Formula, Symmetry, Case, Theory, Remark, Surface formation energy [J/m^2]
SrCa2P2, P-3m1, (0001) facet, DFT (r2SCAN), -, 0.56
LaPt2Al3, C2/m, (11-3) facet, DFT (r2SCAN), -, 1.23
BiTeO4, Cc, (31-1) facet, r²SCAN+rVV10, -, 0.94
orthorhombic perovskite SrHfO3, Pnma, (100) facet, r²SCAN+rVV10, -, 1.65
PbSnTeSe, R3m, (21-34) facet, r²SCAN+rVV10, -, 0.40
Sn5O6, P21/c, (110) surface, r²SCAN+rVV10, -, 0.70
In6S7, P21/m, (103) facet, r²SCAN+rVV10, -, 0.53
LuVO3 perovskite, -, (001) facet, r²SCAN+U, -, 1.73
AgAuAl2O4, P-6m2, (11-20) facet, DFT (r2SCAN), -, 1.39
Ga24TiGe5O48, P2/m, (101) facet, DFT (r2SCAN), -, 0.89
BeP2, I41/amd, (112) facet, DFT (r2SCAN), -, 1.00
Hf15ReO32, Cm, (10-1) surface, DFT (r2SCAN), may be polar, 1.38
Sc3ZnGa2, P-3m1, (01-14) surface, DFT (r2SCAN), -, 1.35
half-Heusler MgCuBi, -, (111) facet, DFT (r2SCAN), -, 0.89
Rb2Pt(CN)4, P21/c, (10-3) surface, r²SCAN+rVV10, -, 0.23
ThRh3As2, C2/m, (10-1) facet, DFT (r2SCAN), -, 1.44
Zr2TaC2, C2/c, (10-1) surface, DFT (r2SCAN), -, 1.99
PrAsO4, I41/a, (001) facet, DFT (r2SCAN), -, 0.87
BaCuTe2, P21/c, (001) facet, DFT (r2SCAN), perhaps lowered by a distortion, 0.25
Sr5In2Bi6, Pbam, (110) facet, r²SCAN+rVV10, -, 0.64
ScFe2, Fd-3m, (331) facet, DFT (r2SCAN), -, 2.10
TiW2Re, F-43m, (210) facet, DFT (r2SCAN), -, 3.65
PbGa2Te4, Cccm, (021) facet, r²SCAN+rVV10, -, 0.34
Cu2Ga2Te3Se, C2, (11-1) facet, r²SCAN+rVV10, -, 0.50